{"compound": "the reaction N2H4* → NH2NH* + H* on Ru(0001)", "method": "rev-vdW-DF2", "remark": "this method missed its lab check", "E_a from the adsorbed reactant [eV]": 0.86, "transition-state energy referenced to the vapour-phase reactant [eV]": -0.87}
{"compound": "reaction Mo(PhEt)2* → Mo(PhEt)* + PhEt* on Mo(321)", "system": "PhEt: ethylbenzene", "method": "optB88-vdW//rev-vdW-DF2", "remark": "the same calculation in rev-vdW-DF2 missed its lab check; the barrier may be too low, as DFT didn't follow the whole path", "E_a from the adsorbed reactant [eV]": 0.26, "transition-state energy referenced to the vapour-phase reactant [eV]": -5.27}
{"compound": "the reaction cyclo[CH2CHCHCHCHCHCHCH]* → cyclo[CCH2CHCHCHCHCHCH]* + H* on Si-terminated PtSi(011) (axes b < a < c)", "method": "optB88-vdW//rev-vdW-DF2", "remark": "the same calculation in rev-vdW-DF2 missed its lab check", "E_a from the adsorbed reactant [eV]": 1.11}
{"compound": "reaction Rh(cod)(Cp)* → Rh(cod)* + (Cp)* on Rh(211)", "system": "cod: 1,5-cyclooctadiene", "method": "rev-vdW-DF2", "remark": "this method missed its lab check", "E_a from the adsorbed reactant [eV]": 0.24, "transition-state energy referenced to the vapour-phase reactant [eV]": -2.93}
{"compound": "reaction Ni(dmap)* → Ni* + dmap* on Al/Ni-terminated NiAl(110)", "system": "dmap: 1-dimethylamino-2-propoxide", "method": "RPBE//rev-vdW-DF2", "E_a from the adsorbed reactant [eV]": 0.94}
{"compound": "SiF3N(CH3)2(ads) → N(CH3)2(ads) + SiF3(ads) on CoSi2(111) with Si termination", "method": "optB88-vdW//rev-vdW-DF2", "remark": "the same calculation in rev-vdW-DF2 missed its lab check; only an estimate, as no saddle converged", "E_a from the adsorbed reactant [eV]": 1.06, "transition-state energy referenced to the vapour-phase reactant [eV]": 0.44}
{"compound": "*SiHF → *SiF + *H on the Ni/Si-terminated NiSi(111) facet", "method": "r²SCAN+rVV10//rev-vdW-DF2", "remark": "the same calculation in rev-vdW-DF2 missed its lab check; the surface itself rearranges", "E_a from the adsorbed reactant [eV]": 0.30}
{"compound": "surface reaction HF(ads) → F(ads) + H(ads) on hexagonal MoSi2(10-11) with Si termination", "method": "r²SCAN+rVV10//rev-vdW-DF2", "remark": "the same calculation in rev-vdW-DF2 missed its lab check", "E_a from the adsorbed reactant [eV]": 0.33, "transition-state energy referenced to the vapour-phase reactant [eV]": 0.07}